[r2SCAN+rVV10] Tl2AgNbSe4 (Fddd): average QTAIM charge of Tl = 0.60 e, average QTAIM charge of Ag = 0.23 e, average QTAIM charge of Nb = 1.63 e, average QTAIM charge of Se = -0.77 e
[r2SCAN meta-GGA] CaZrO3 (I4/mcm): average QTAIM charge of Ca = 1.63 e, average QTAIM charge of Zr = 2.65 e, average QTAIM charge of O = -1.43 e
[r2SCAN+rVV10] C6H13N3O11P2Zn2 (P-1): average QTAIM charge of N = -1.29 e, average QTAIM charge of H = 0.40 e, average QTAIM charge of Zn = 1.40 e, average QTAIM charge of C = 0.68 e, average QTAIM charge of P = 3.88 e, average QTAIM charge of O = -1.45 e
[r2SCAN meta-GGA] Ge2NiTm (Cmcm): average QTAIM charge of Tm = 1.66 e, average QTAIM charge of Ni = -0.61 e, average QTAIM charge of Ge = -0.52 e